crystal  symmetry  system  theory  result
Cu4OS  P-43m  +2% uniaxial strain along [111]  GGA-PBEsol  E(ε) − E(0) -0.062 meV/atom; uniaxial stress (+ tensile, − compressive) -0.081 GPa
Li2AuAgSn2  P-6m2  -1% biaxial strain in the (0001) plane  PET-OMAD-S (machine-learned potential)  E(ε) − E(0) 2.117 meV/atom; average in-plane stress (tensile positive) -1.823 GPa
TaMoCo6  P4/mmm  +4.5% biaxial strain in the (001) plane, other dimensions held  EAM (force field)  E(ε) − E(0) 54.97 meV/atom; average in-plane stress (tensile positive) 14.43 GPa
AuSn8Sb  C222  -1.6% biaxial strain in the (001) plane  r²SCAN  E(ε) − E(0) 2.052 meV/atom; average in-plane stress (tensile positive) -0.763 GPa